Calculated properties

Calculations on benzaldehyde adsorbed on methylated amorphous SiO2 (a model of SiOCH), with 2.8 Si-CH3 and 1.4 OH per nm² (1.45 nm² cell) with HSE06-D3(BJ)//r2SCAN+rVV10 (remark: not checked against measurements; a lower, reacted state exists; one patch of a glass that a learned potential made; the slab may have a lower form) yield a molecular adsorption energy (negative if bound) of -0.92 eV. With DD-RSH-CAM, we obtain for a Pt dopant on a Si site (Pt_Si) in sinoite (disilicon dinitride oxide) a distance from the Pt atom to its nearest neighbour, O (charge -1) of 1.95 Å, a displacement of the Pt atom from the lattice site (charge -1) of 0.42 Å, a distance from the Pt atom to its nearest neighbour, O (charge -2) of 2.00 Å, a displacement of the Pt atom from the lattice site (charge -2) of 0.53 Å, a distance from the Pt atom to its nearest neighbour, N (charge -3) of 2.03 Å and a displacement of the Pt atom from the lattice site (charge -3) of 0.75 Å. With HSE06 at r2SCAN's lattice, we obtain for C on O's site next to Hf on Al's site in alpha-Al2O3 in R-3c (charge -1, C1 symmetry, local vibrational mode: the highest of 2) (remark: its lab check passed, but had no case like this) a harmonic wavenumber of 1061 cm-1. With ωB97X-D3(BJ), we obtain for gaseous SiOF(OH)⁺ (doublet, cation of: fluoro(hydroxo)oxosilicon) a shortest Si-O distance (center to ligand) of 1.545 Å, a longest Si-O distance (center to ligand) of 1.619 Å, a Si-F distance of 1.534 Å, a smallest F-Si-O angle of 116 degrees, a largest F-Si-O angle of 126 degrees and a O-Si-O angle of 118 degrees. With HSE06-D3(BJ)//r2SCAN+rVV10, we obtain for the etch step (*Ge)(*GeH)2GeH + HCl(g) → (*Ge)(*GeH)GeHCl + *GeH2 (HCl breaking the Ge-Ge chain bond) on Ge(110) surface with each topmost Ge atom bonded to one H atom (in-plane cell area of 1.36 nm²) (remark: its k-points omit Γ, so the gap may be too wide) a computed gap of the thin slab with its surface states (before the step) of 2.47 eV, a highest occupied level of the slab (before the step, relative to vacuum) of -5.14 eV, a lowest unoccupied level of the slab (before the step, relative to vacuum) of -2.67 eV, a computed gap of the thin slab with its surface states (at the transition state) of 2.07 eV and a computed gap of the thin slab with its surface states (with the products adsorbed) of 2.41 eV. With r2SCAN+rVV10, we obtain for the reaction Ru(EtCp)* + H2 → RuH* + EtCpH on amorphous TiO2 with 4.1 OH per nm², carrying the product of O-H* + Ru(EtCp)2 → O-Ru(EtCp)* + EtCpH (1.46 nm² cell) (remark: one patch of a glass that a learned potential made; other bonds change too) a length of the new Ru-H bond in the product of 1.55 Å. Calculations on the gas-phase dissociative ionization e⁻ + CdBr2 → CdBr⁺ + Br + 2 e⁻ with B2GP-PLYP-D3(BJ)//ωB97X-D3(BJ) (remark: not checked against measurements) yield a thermochemical threshold energy at 0 K of 11.81 eV. With rev-vdW-DF2, we obtain for the reaction 15/2 Cu(s) + Si2H6(g) → 1/2 Cu15Si4(s) + 3 H2(g) (remark: not checked against measurements) an electronic reaction energy of -1.09 eV, a reaction free energy with each gas at 1 bar (200 °C) of -2.24 eV, a reaction free energy with each gas at 1 bar (300 °C) of -2.45 eV and a reaction free energy with each gas at 1 bar (400 °C) of -2.66 eV. With HISS, we obtain for a N dopant on an O site (N_O) in wurtzite zinc monoxide (total magnetic moment 1 μB for q = 0 and 0 μB for q = -1) (remark: this level is far from its measurements; such values missed their lab check) a relaxation energy (charge 0, from the geometry of charge -1) of 0.84 eV, a Huang Rhys factor (charge 0, from the geometry of charge -1) of 24, an effective phonon energy (charge 0, along the 0/-1 configuration coordinate) of 30 meV, a relaxation energy (charge -1, from the geometry of charge 0) of 1.00 eV, a Huang Rhys factor (charge -1, from the geometry of charge 0) of 23 and an effective phonon energy (charge -1, along the 0/-1 configuration coordinate) of 39 meV. Calculations on scission of surface-bound CCHCHCC into surface-bound CCHCHC and a carbon adatom on Ru(0001) with RPBE//rev-vdW-DF2 yield an activation barrier from the adsorbed reactant of 1.14 eV. Calculations on tricarbonyl(1,3-cyclohexadiene)ruthenium adsorbed on Si(100)-(2×1), with one H on each dimer atom (associative (non-dissociative) adsorption at 0.85 nm⁻²) with ωB97M-V//r2SCAN+rVV10 (remark: not checked against measurements) yield an adsorption energy (negative if bound) of -0.58 eV. With r2SCAN meta-GGA, we obtain for a N–N defect pair (N_i–N_i) in monoclinic hafnium(IV) oxide in P21/c (charge state 0, C1 symmetry) a bond length N-N (at the defect) of 1.127 Å and a net spin moment of 0 μB. With r2SCAN+rVV10, we obtain for one Cl2 molecule in a-SiCN:H with 39 at.% H (modeled as Si36N22C28H54) (energetically preferred site in one glass model, centered 2.8 Å from the nearest atom of the unperturbed network, closest approach Cl–N at 2.21 Å, guest at rest) (remark: the glass is a bond-switching model; for the intact gas, which may also react with the glass; the gas is partly an ion, which semilocal DFT favours) a harmonic wavenumber of the guest with the glass held still (highest mode) of 300 cm-1, a harmonic wavenumber of the guest with the glass held still (2nd highest mode) of 190 cm-1, a harmonic wavenumber of the guest with the glass held still (3rd highest mode) of 180 cm-1, a harmonic wavenumber of the guest with the glass held still (4th highest mode) of 130 cm-1, a harmonic wavenumber of the guest with the glass held still (5th highest mode) of 70 cm-1 and a harmonic wavenumber of the guest with the glass held still (6th highest mode) of 40 cm-1. Calculations on the reaction Al(CH3)3* → Al(CH3)2* + CH3* on Al/Ni-terminated NiAl(110) precovered with 8.5 CO per nm² (A = 0.94 nm²) with rev-vdW-DF2 (remark: this method missed its lab check on clean surfaces' barriers; it may split as it lands; the barrier may be far too high, as the top wasn't joined to the reactant; no saddle, as the path falls straight to the products) yield an energy of the proposed path's top above the adsorbed reactant of 0.29 eV. Calculations on an O atom (bonded to 1 In, 1 Ga and 1 Zn; 2.37 Å from the defect) at interstitial H (charge -1; as a hydroxyl; nearest metals Zn at 2.4 Å, Ga at 2.6 Å, In at 2.6 Å, In at 2.7 Å and Ga at 2.9 Å) in amorphous InGaZnO4 with a low mass density of 5.24 g cm⁻³ with LAK on r2SCAN geometries (remark: such values missed their lab check; a learned potential made the glass; metals trap two of the electrons, and in HSE06 such forms are almost never as stable as charge +1) yield a quadrupole coupling C_Q of ¹⁷O of 4.47 MHz. Calculations on Ru substituting for Al at the Σ5 (310)[001] symmetric tilt grain boundary in L12 Al3Sc (substituting for Al 1.2 Å from the boundary plane, one solute atom per 1.06 nm²) with r2SCAN meta-GGA (remark: not checked against measurements) yield a segregation energy from a substitutional site in bulk Al3Sc (negative if bound) of -0.57 eV. With r2SCAN+rVV10, we obtain for AlN, layered hexagonal, buckling suppressed by constraint, Lu dopant on 33.3% of cation sites (in-plane cell vectors of the wurtzite phase's (0001) plane scaled by +1% biaxial strain, one special quasi-random Al32Lu16N48 cell) a volume per cation site of 22.44 Å³, a c/a ratio of 1.385 and a mean in-plane stress (positive if tensile) of -17.7 GPa. With PBEsol + Boltzmann transport with a constant mean free path, we obtain for Hf2PdH2 in I4/mmm (r2SCAN-optimized geometry) (remark: the same calculation in r2SCAN missed its lab check) an apparent carrier density from the size of the mean Hall coefficient at 295 K of 6.84 ×10²² cm⁻³ and a Hall mobility at 295 K per nm of mean free path of 1.09 cm²/(V s). Calculations on Ag on Cd's site in wurtzite CdS in P63mc with DD-RSH-CAM (remark: a charge may not be stable; a lower state may be missing; this method missed its lab check on levels) yield an emission width at 300 K (electron capture at charge 0) of 0.30 eV. With r2SCAN meta-GGA, we obtain for carbon at the coincidence-lattice interface between Cu(111) and the Al-terminated (0001) face of wurtzite-structure AlN (1 solute per 0.72 nm², 13:9 surface unit cell match, twist angle 13.9°, AlN strain -2.2% and -2.2%) (remark: not checked against measurements; an idealized interface, with no sites tried inside the AlN) a segregation energy from an interstitial site in bulk Cu (negative if bound) (most stable site) of -0.74 eV. Calculations on the reaction Co(CH2CHCH2)* → Co* + CH2CHCH2* on Co/Si-terminated CoSi(100) precovered with 8.5 SiCl per nm² (A = 1.17 nm²) with r2SCAN+rVV10//rev-vdW-DF2 (remark: this method puts whole depositions too far uphill; the layer rearranges into a higher form than its reference, and a lower one may exist; the energy of spin polarization is rev-vdW-DF2's; the program warned about an electronic state; an adsorbed state may be short-lived; the search may have missed a lower arrangement of the layer; the slab's lower magnetic state isn't used) yield a reaction energy (each species adsorbed separately) of 0.07 eV. With HSE06 ΔSCF on r2SCAN+rVV10 geometries, we obtain for a surface Zr atom (bonded to 5 O, and to 2 F of the adsorbate; 0.8 Å below the adsorbate-free surface's top heavy atom) beside reacted ClF3 (split into ClF (on O and Zr) and 2 × F (on Zr)) on pristine (-111) facet of m-ZrO2 (0.75 nm⁻² coverage) (remark: its lab check passed, but had no case like this; its calibration, in a metal, may not carry over; other products may be lower; less sure for a transition metal in a compound) a core-level Zr 3d5/2 binding energy (from the vacuum level of the adsorbate-free surface, calibrated to one measured line) of 187.01 eV. With LC-ωPBE-D3(BJ)/SMD//B3LYP-D4, we obtain for the aqueous cleavage of the Si-O bond of Si(OH)F2-OSiH3 (a cluster model of SiO2) by water (helped by HF) (3 further explicit waters, etchant at 1 mol/L, associative path) (remark: this method missed its lab check) a Gibbs energy of the third intermediate relative to the separated reactants (adduct, 25 °C) of 49.8 kJ/mol, a Gibbs energy of the fourth transition state relative to the separated reactants (Si-O breaks, 25 °C) of 55.0 kJ/mol and a Gibbs energy of the product complex relative to the separated reactants (25 °C) of 32.4 kJ/mol. Calculations on aqueous [Cu(C2H7NO)(H2O)4]²⁺ (octahedral, doublet, ligand bound by 1 alcohol OH and 1 amine N, protonated at coordinated alcohol O; ligand, in any protonation state: ethanolamine) with ωB97M-V/SMD//B3LYP-D4 with no outer waters yield an intrinsic atomic orbital charge on Cu of 1.42 e, an intrinsic atomic orbital charge on the ethanolamine ligand of 0.29 e, a mean intrinsic atomic orbital charge per water ligand of 0.07 e, an intrinsic atomic orbital charge on the most positive H of 0.441 e and a spin population on Cu of 0.76. Calculations on gaseous Fe(iPr-amd)⁺ (quintet, cation of: (N,N'-diisopropylacetamidinato)iron) with ωB97X-D3(BJ) yield a zero-point energy of 6.699 eV. Calculations on a vanadium dopant on a B site in cubic boron nitride (global-minimum configuration found for each charge state) with r2SCAN meta-GGA (remark: not checked against measurements) yield a relaxation volume (charge 0) of 11.0 Å³, a slope of the formation energy with tensile biaxial strain in the (001) plane (charge 0) of -424 meV/% and a slope of the formation energy with tensile strain under uniaxial stress along [110] (charge 0) of -213 meV/%. Calculations on migration of the N atom deeper into tetragonal MoSi2 at its Si-terminated (112) surface (4.8 at./nm² of adsorbed N (4 per simulation cell), surface-to-subsurface migration of the weakest-bound atom between its most stable sites, final depth up to 2.15 Å, others as surface spectators) with r2SCAN+rVV10 + harmonic transition-state theory on rescaled rev-vdW-DF2 geometries and vibrations (remark: not checked against measurements) yield a log10 of the rate constant in s⁻¹ (200 °C) of -9.9, a log10 of the rate constant in s⁻¹ (300 °C) of -5.9 and a log10 of the rate constant in s⁻¹ (400 °C) of -3.0. With r2SCAN-D4 on a saddle from the learned potential OrbMol-v2, we obtain for the gas-phase ligand exchange Ir(acac)(CO)2 + AlI3 → IrI(CO)2 + Al(acac)I2 (acac: acetylacetonate) (remark: not checked against measurements; DFT didn't confirm this saddle) a transition-state electronic energy relative to the separated reactants (singlet path, step 2 of 2) of -114.8 kJ/mol. Calculations on the gas-phase reaction e + CF3OCHF2 → CF3OCF2 + H⁺ + 2e (parent molecule: difluoromethyl trifluoromethyl ether) with PBE0-D3(BJ)//ωB97X-D3(BJ) yield a thermochemical threshold energy at 0 K of 17.88 eV. With HSE06 ΔSCF, we obtain for an O atom (bonded to 3 Al at 1.77 to 1.85 Å; 2.4 Å from the defect's centre; 3.7 Å into the amorphous Al2O3 from the interface) at an O vacancy (charge 0; 3.1 Å into the amorphous Al2O3 from the interface) in a stack of amorphous ZrO2 on an amorphous Al2O3 substrate (remark: atoms' shifts narrowly missed their lab check; one small model of the interface; includes a wider rearrangement of the stack; includes this model's interface dipole) a core-level O 1s binding-energy shift (relative to the mean line inside the amorphous ZrO2 without the defect) of 1.03 eV. With r2SCAN meta-GGA, we obtain for a H–F defect pair (H_i–F_i) in alpha-gallium mononitride (charge 0, Cs symmetry, local vibrational mode: the highest of 8, mainly a stretch of N-H) an isotope shift of the harmonic wavenumber (D in place of the defect's H) of -965.3 cm-1, a harmonic H/D wavenumber ratio (D in place of the defect's H) of 1.373 and an isotope shift of the harmonic wavenumber (¹⁵N in place of ¹⁴N at an N 1.01 Å from the defect's H) of -7.0 cm-1. With ωB97M-V//ωB97X-D3(BJ), we obtain for the gas-phase dissociation MoO2ClI⁻ → MoO2Cl⁻ + I (remark: not checked against measurements; unsure, as CCSD(T) disagrees; a ground state's spin is unsure) a dissociation energy at 0 K of 3.02 eV.